Simulation summary

[PBE] Sc3InN4 in I4/mmm, No. 139: energy difference ΔE with respect to the C2/m arrangement having 46% dissimilar-atom pairs = 9.161 meV/atom